Computed values

triclinic C16H19ClO2S in No. 2 | r²SCAN+rVV10 | me* 2.60 mₑ
Na2CeNpTe4 in P2/m | r²SCAN+rVV10 | me* 1.20 mₑ
ZrO(SeO4) in C2/c | r2SCAN | me* 0.87 mₑ
orthorhombic Ca3GeTe4 in No. 31 | r²SCAN+rVV10 | me* 0.31 mₑ
rhombohedral UOICl in No. 160 | r²SCAN+rVV10 | me* 4.70 mₑ
rhombohedral Li2PbMnF6 in No. 146 | r²SCAN+U | me* 0.82 mₑ
eulytite-type bismuth orthogermanate | r2SCAN | me* 1.80 mₑ
trigonal K2Li12Te7 in No. 147 | r2SCAN | me* 0.95 mₑ
Cs2PdCdH6 in Fm-3m | r2SCAN | me* 0.51 mₑ
monoclinic C8H12N12 in No. 14 | r²SCAN+rVV10 | me* 8.60 mₑ
tetragonal CaMg2AsN in No. 123 | r2SCAN | me* 0.09 mₑ
MgAl2Se4 in I-42m | r²SCAN+rVV10 | me* 0.24 mₑ
OsGa2 in Fddd | r2SCAN | me* 1.30 mₑ
rhombohedral Rb6PbCl8 in No. 148 | r²SCAN+rVV10 | me* 2.60 mₑ
triclinic CuSnH2F8 in No. 2 | r²SCAN+rVV10 | me* 18.00 mₑ
orthorhombic CaCeCuSe3 in No. 63 | r²SCAN+rVV10 | me* 1.00 mₑ
monoclinic MgV3O4F4 in No. 6 | r²SCAN+U | me* 7.70 mₑ
SrReO4Cl in C2/m | r2SCAN | me* 3.00 mₑ
Ruddlesden-Popper K3Ni2F7 | r²SCAN+U | me* 4.40 mₑ
monoclinic SrNbF7 in No. 11 | r2SCAN | me* 19.00 mₑ
tetragonal BiAuF6 in No. 92 | r2SCAN | me* 31.00 mₑ
monoclinic Ba3TiMo2O9 in No. 5 | r²SCAN+U | me* 4.40 mₑ
monoclinic KNa4H5 in No. 12 | r2SCAN | me* 0.60 mₑ
triclinic V4O3F9 in No. 1 | r²SCAN+U | me* 6.80 mₑ